{"compound": "(2×2)-O_fcc/Ir(111) at θ_O = 0.25", "system": "surface Ir atom (bonded to H and 9 Ir; 1.2 Å below the adsorbate-free surface's top heavy atom) beside reacted CH2 (split into CH (on Ir and O) and H (on Ir)), 0.98 nm⁻² coverage", "method": "PBEsol ΔSCF on r²SCAN+rVV10 geometries", "remark": "other products may be lower", "BE(Ir 4f7/2) relative to the Fermi edge with single-line experimental calibration [eV]": 60.42, "Ir 4f7/2 binding energy shift relative to the substrate peak [eV]": -0.39}